{"compound": "Au5 Sb1", "space_group": "R32, no. 155", "system": "Sn_Sb, substituted fraction x = 1/4", "method": "LDA", "remark": "doubtful", "density of states N(E) averaged over approximately EF ± 0.4 eV [states/eV per atom]": 0.285}